Compound, Symmetry, System, Functional, Remark, Result
L10 TaIr, -, "neutral H at an interstitial site (H_i), 32 atoms per supercell", r²SCAN, -, maximum host-atom displacement 0.047 Å
Sr3PdSn3Bi2, P31m, "neutral Sn-on-Bi antisite (Sn_Bi), 27 atoms per supercell", r²SCAN, -, density of states within about 0.4 eV of the Fermi energy 0.437 states/eV per atom
Ti2Pd2In, P4/mbm, "(100) surface plane, 3.7 Å thick layer", r²SCAN, -, specific surface energy 1.7 J m⁻²
MnPd3Al4, P4/mmm, -, r²SCAN, doubtful, lowest optical phonon frequency at Γ (imaginary shown as negative) 78.62 cm^-1
Zr3Ti2Al3, C2, -, MACE-MPA-0 (machine-learned potential), -, bulk modulus B0 111 GPa
ordered Mo0.5W0.5Rh2, P-1, -, PBEsol, -, enthalpy of formation -0.3 eV/atom
Pt2Pd3Cu, P4/mmm, -, r²SCAN, -, cell length a 2.757 Å; unit-cell parameter c 11.41 Å
Ba3Y4O9, R3, "Er on the Y site (Er_Y) (site 2 of 4), 1 out of 8", PBEsol, -, total spin magnetic moment of the cell 3 Bohr magnetons; maximum atom-resolved spin moment 2.869 Bohr magnetons
Y2PdSe, R-3m, -, PBEsol, -, enthalpy of formation -1.3 eV/atom
Ta4Pt4AlIn3, P-43m, -, HSE06, -, Hill shear modulus 81.63 GPa; isotropic Young's modulus in the Voigt–Reuss–Hill (VRH) scheme 213.0 GPa; mixing energy relative to TaPtAl and TaPtIn in the F-43m structure 2.371 meV/atom; Poisson's ratio (Hill) 0.305; isotropic aggregate VP 4.676 km s⁻¹; aggregate shear-wave velocity VS 2.478 km s⁻¹
HgBiAs, R3m, "(11-20) surface plane, 6.0 Å thick layer", HSE12s+SOC, -, computed Eg^dir 0.357 eV
CaCoNiSi2, I-4m2, "(100) surface plane, 7.7 Å thick layer", r²SCAN+rVV10, "doubtful: the cells may differ in a second way, such as a distortion that only some of them made, so their differences needn't come from the stated change", specific surface energy 1.9 J m⁻²
MnAu3, -, "film with its surfaces parallel to the (100) planes, roughly 8 Å in thickness, outermost Au sites occupied by Pd", PBEsol, -, work function Φ 4.7 eV
SnHgS2, P-1, "(100) surface plane, 11.2 Å thick layer", HSE06, -, computed band gap Eg 0.0 eV
FrLuSe2, R-3m, "(11-20) surface, 10.3 Å film", PET-MAD-S 1.6+D3(BJ) (machine-learned potential), -, specific surface energy 0.6 J m⁻²
WMoS4, Cmm2, "sheet, 1 layer", LDA, -, CBM depth below vacuum 4.3 eV
Sc6PtSe2, P-62m, "(10-10) surface plane, 6.5 Å thick layer", HSE06, -, work function Φ 3.2 eV
MgIr2Zn6, R-3m, "(11-20) surface plane, 3.6 Å thick layer", r²SCAN, -, work function Φ 4.0 eV
CoRuPt2Ni3, Imm2, -, r²SCAN, -, average distance from Ru to its 12 nearest neighbors 2.648 Å
TiNbNi2, Imma, -, HSE06, -, enthalpy of formation -0.3 eV/atom
WMo3S4Se4, Pmm2, "neutral Se-on-Mo antisite (Se_Mo) (site 1 of 3), 24-atom supercell, referenced to the pure elements", LDA, doubtful: it includes the strain energy of another functional's geometry, energy of formation 5.5 eV
NiGaAlO4, Imma, -, r²SCAN, not the ground state, maximum atom-resolved spin moment 1.659 Bohr magnetons
Fe5PtPdNi3, Amm2, "(010) surface plane, 7.2 Å thick layer", SOGGA, -, work function Φ 4.7 eV
Y2TaNbSi2, P-4m2, "neutral Y vacancy (V_Y), 24 atoms per supercell", PBEsol, -, density of states within about 0.4 eV of the Fermi energy 0.702 states/eV per atom